First-principles data

* the aqueous cleavage of the Sn-O bond of Sn(OH)3-OSn(OH)3 (a cluster model of SnO2) by acid hydrolysis with H3O⁺, 6 further explicit waters, etchant at 1 mol/L, hydrolysis: LC-ωPBE-D3(BJ)/SMD//B3LYP-D4 (remark: this method missed its lab check; includes the metal's uptake of water; the metal may hold too few waters; forms with a further bridge, which can be much lower, were left out) complexation free energy at 25 °C (reactant complex minus separated reactants) -90.4 kJ mol⁻¹, Gibbs energy of activation Δ‡G from separated reactants (tin–oxygen bond cleavage, T = 25 °C) -47.4 kJ mol⁻¹, ΔG_PC relative to isolated reactants (T = 25 °C) -48.8 kJ mol⁻¹
* reaction of HF2⁻ with the SiGe oxide model cluster SiF3-OGe(OH)3 in water that breaks the Si–O bond, with 3 extra explicit water molecules and 1 M etchant, via an associative route: LC-ωPBE-D3(BJ)/SMD//B3LYP-D4 (remark: this method missed its lab check) complexation free energy at 25 °C (reactant complex minus separated reactants) 9.8 kJ mol⁻¹, ΔG(INT1, adduct) at 25 °C relative to separated reactants -29.2 kJ mol⁻¹, G_rel of TS2 (Si–F forming, 4 × H transfer, 25 °C, zero at isolated reactants) -0.9 kJ mol⁻¹, Gibbs free energy of the second intermediate (adduct) relative to the separated reactants at 25 °C -42.9 kJ mol⁻¹, G(TS3, Si-O breaking) − ΣG(isolated reactants) at 25 °C -17.6 kJ mol⁻¹, ΔG_PC relative to isolated reactants (T = 25 °C) -43.7 kJ mol⁻¹
* water attack on the SiN_x model cluster Si(OH)3-NH2 in the aqueous phase with rupture of the Si–N bond, 2 additional explicit water molecules, pure water, associative mechanism: PBE0-D3(BJ)/SMD//B3LYP-D4 (remark: this method missed its lab check) complexation free energy at 25 °C (reactant complex minus separated reactants) 1.6 kJ mol⁻¹, Gibbs free energy of the first transition state (Si-O bond formation and 2 H transfers) relative to the separated reactants at 25 °C 50.0 kJ mol⁻¹, free energy of the adduct intermediate relative to the isolated reactants at 25 °C -7.6 kJ mol⁻¹, Gibbs free energy of TS2 (Si–N bond cleavage) relative to the separated reactants at 25 °C 5.4 kJ mol⁻¹, ΔG_PC relative to isolated reactants (T = 25 °C) -42.7 kJ mol⁻¹
* aqueous cleavage of the Si-Si bond of SiH(OH)-SiH2 in the ring SiH(OH)(SiH2)3 (a cluster model of amorphous silicon) by OH⁻, with 3 extra explicit water molecules and 1 M etchant, via an associative route: DLPNO-CCSD(T)/CBS//B3LYP-D4 plus ωB97M-V/SMD solvation (remark: this method missed its lab check) complexation free energy at 25 °C (reactant complex minus separated reactants) -21.8 kJ mol⁻¹, free energy of the Si–O bond-forming transition state TS1 relative to the isolated reactants at 25 °C 35.9 kJ mol⁻¹, ΔG(INT1, adduct) at 25 °C relative to separated reactants -6.2 kJ mol⁻¹, G(TS2) − G(separated reactants) for the Si–Si bond-breaking step at 25 °C -4.1 kJ mol⁻¹, G(INT2) − G(separated reactants) at 25 °C (bond broken, new group on the center) -57.5 kJ mol⁻¹, G(TS3, 2 H transfers) − ΣG(isolated reactants) at 25 °C -34.1 kJ mol⁻¹
* Si–Si bond scission by HF2⁻ in water for the silicon model cluster SiH2(OH)–SiH2OH, with 3 extra explicit water molecules and 1 M etchant, via an associative route: r²SCAN-D4/SMD//B3LYP-D4 (remark: this method missed its lab check) complexation free energy at 25 °C (reactant complex minus separated reactants) 3.7 kJ mol⁻¹, Gibbs free energy of the first transition state (Si-F bond formation and 2 H transfers) relative to the separated reactants at 25 °C 34.4 kJ mol⁻¹, ΔG(INT1, adduct) at 25 °C relative to separated reactants 22.4 kJ mol⁻¹, G(TS2) − G(separated reactants) for the Si–Si bond-breaking step at 25 °C 62.7 kJ mol⁻¹, G(INT2) − G(separated reactants) at 25 °C (bond broken, new group on the center) 45.4 kJ mol⁻¹, ΔG_PC relative to isolated reactants (T = 25 °C) -126.6 kJ mol⁻¹
* Ge–H bond cleavage in the germanium cluster model GeH(GeH3)F-H by HF2⁻ in aqueous solution, adduct-free direct pathway, 1 M etchant, 3 added explicit waters: PBE0-D3(BJ)/SMD//B3LYP-D4 (remark: this method missed its lab check) complexation free energy at 25 °C (reactant complex minus separated reactants) 23.5 kJ mol⁻¹, Gibbs energy of the transition state relative to the separated reactants (Ge-F forms, Ge-O forms, Ge-H breaks and 2 H transfers, 25 °C) 124.4 kJ/mol, ΔG_PC relative to isolated reactants (T = 25 °C) 9.5 kJ mol⁻¹
* aqueous cleavage of the Si-H bond of Si(OSiH3)3-H (a cluster model of silicon's native oxide) by water (helped by HF), with 3 extra explicit water molecules and 1 M etchant, via an associative route: ωB97M-V/SMD//B3LYP-D4 (remark: this method missed its lab check) complexation free energy at 25 °C (reactant complex minus separated reactants) 37.0 kJ mol⁻¹, Gibbs free energy of the first transition state (Si-O bond formation and 2 H transfers) relative to the separated reactants at 25 °C 99.4 kJ mol⁻¹, free energy of the adduct intermediate relative to the isolated reactants at 25 °C 93.2 kJ mol⁻¹, G(TS2) − G(separated reactants) for Si–H cleavage with 2 H transfers at 25 °C 114.8 kJ mol⁻¹, ΔG_PC relative to isolated reactants (T = 25 °C) -53.7 kJ mol⁻¹
* the aqueous cleavage of the Si-O bond of SiH2(OSiH3)-OSiH3 (a cluster model of hydrogen silsesquioxane) by HF, 3 further explicit waters, etchant at 1 mol/L, associative path: ωB97M-V/C-PCM//B3LYP-D4 (remark: this method missed its lab check) complexation free energy at 25 °C (reactant complex minus separated reactants) 38.3 kJ mol⁻¹, Gibbs free energy of the first transition state (Si-F bond formation and 2 H transfers) relative to the separated reactants at 25 °C 63.1 kJ mol⁻¹, free energy of the adduct intermediate relative to the isolated reactants at 25 °C 54.8 kJ mol⁻¹, free energy of the second transition state (Si–O bond breaking and 2 hydrogen transfers) with respect to the isolated reactants at 25 °C 57.0 kJ mol⁻¹, ΔG_PC relative to isolated reactants (T = 25 °C) 27.0 kJ mol⁻¹